DFT results

Q: What does r2SCAN meta-GGA give for BaZrSe3 (barium zirconium selenide) (space group Pnma, orthorhombic)?
A: The shear modulus μ is 30 GPa and the E is 78 GPa.